DFT results

With rev-vdW-DF2, we obtain for trigonal In7GaTe3Se5 (P3m1) (at 3 GPa) (remark: doubtful: the gap is so narrow that the bands may be crossed or inverted) a computed smallest direct gap of 0.073 eV.
Calculations on rhombohedral Cu3TaS3Te (R3m) with HSE06 hybrid DFT yield a computed smallest direct gap of 3.148 eV and a hole mass (harmonic mean over directions) of 0.606 m_e.
With DD-r²SCANH, we obtain for orthorhombic Sc2S3 (Fddd) (at 0.5 GPa) a computed smallest direct gap of 2.249 eV. As measured, Sc2S3 (Fddd) at ambient pressure has a band gap of 2.8 eV.
Calculations on trigonal Li2GeF6 (P321) with DFT-LDA yield a computed smallest direct gap of 6.404 eV.
With mBJ, we obtain for monoclinic RbK2Ag3C6 (C2/m) a computed smallest direct gap of 3.624 eV.
With r²SCAN0, we obtain for monoclinic C6H3F3 (C2/c) a computed smallest direct gap of 6.600 eV.
With HSE06 hybrid DFT, we obtain for BaPd2S4 (P21/m) a computed smallest direct gap of 1.972 eV.
Calculations on tetragonal Ba2ZrS2Te2 (I4/mmm) (-3% uniaxial strain along [001]) with LAK yield a computed smallest direct gap of 0.363 eV.